DFT results

| formula | space group | case | functional | remark | result |
|---|---|---|---|---|---|
| GeSi2N4 | P21/m | +1% biaxial strain in the (100) plane, other dimensions held | GGA-PBE | - | strain energy 3.442 meV/atom; mean in-plane stress σ∥ (positive = tensile) 5.017 GPa |
| 8H-ZnS | P63mc | +0.8% biaxial strain in the (0001) plane | PET-OMAD-S (machine-learned potential) | - | strain energy 1.180 meV/atom; mean in-plane stress σ∥ (positive = tensile) 1.216 GPa |
| Sc2InN3 | P-3m1 | -2% biaxial strain in the (10-10) plane | PET-OMAD-S (machine-learned potential) | - | strain energy 12.49 meV/atom; mean in-plane stress σ∥ (positive = tensile) -8.870 GPa |
| Ga4Al2P3As3 | P3m1 | [11-20] axis strained uniaxially by +0.5% | PET-OMat-S+D3(BJ) (machine-learned potential) | - | strain energy 0.169 meV/atom; uniaxial stress σ (positive in tension) 0.533 GPa |
| ordered W0.5Mo0.5SeTe | P-6m2 | +2.4% (0001) biaxial strain | r²SCAN+rVV10 | doubtful: it includes the strain energy of another functional's geometry | strain energy -0.039 meV/atom |
| Cu2CdSnO4 | P-3m1 | +2.4% shear deformation between [1-100] and [11-20] | MACE-MPA-0 (machine-learned potential) | - | strain energy 0.964 meV/atom; shear stress 0.859 GPa |
| PtPdSi2 | Pmc2_1 | +3% shear deformation between [010] and [100] | PET-OMAD-S (machine-learned potential) | - | strain energy 3.064 meV/atom; shear stress 2.270 GPa |
| ZrTi2TaVN5 | Imm2 | uniaxial ε_[001] = -4.5%, ε⊥ = 0 | SevenNet-0 (machine-learned potential) | - | strain energy 29.64 meV/atom; uniaxial stress σ (positive in tension) -21.91 GPa |
| Janus SnSSe | P3m1 | -1.2% (0001) biaxial strain | PBEsol+D3(BJ) | - | strain energy 2.890 meV/atom; mean in-plane stress σ∥ (positive = tensile) -1.676 GPa |
| ordered GaTe0.5Se0.5 | P-6m2 | +1.2% (0001) biaxial strain | PBE+D3(BJ) | - | strain energy 1.988 meV/atom; mean in-plane stress σ∥ (positive = tensile) 0.954 GPa |
| Li2NbBiO6 | R3 | -0.8% uniaxial strain along [1-100] | GGA-PBEsol | - | strain energy 0.305 meV/atom; uniaxial stress σ (positive in tension) -0.832 GPa |
| molybdic anhydride (MoO3) | - | ultrathin sheet, ε_biax = -1.5% in plane | PET-OMAD-S (machine-learned potential) | - | strain energy 4.080 meV/atom; mean normal membrane stress (tension positive) -2.582 N/m |
| CuAlCr4S8 | F-43m | under biaxial strain of +1% in the (111) plane, other dimensions fixed | MACE-MPA-0 (machine-learned potential) | - | strain energy 2.265 meV/atom; mean in-plane stress σ∥ (positive = tensile) 2.013 GPa |
| barium aluminum tantalate (Ba2AlTaO6) | P4/mmm | -2% (001) biaxial strain | MACE-MPA-0 (machine-learned potential) | - | strain energy 9.759 meV/atom; mean in-plane stress σ∥ (positive = tensile) -5.994 GPa |
| ScTaB4 | Pmmm | -0.5% (001) biaxial strain | PET-OMAD-S (machine-learned potential) | - | strain energy 0.788 meV/atom; mean in-plane stress σ∥ (positive = tensile) -2.770 GPa |
| RhNiAl2 | P4/mmm | -2.4% biaxial strain in the (001) plane | PET-OMat-S (machine-learned potential) | - | strain energy 7.031 meV/atom; mean in-plane stress σ∥ (positive = tensile) -3.806 GPa |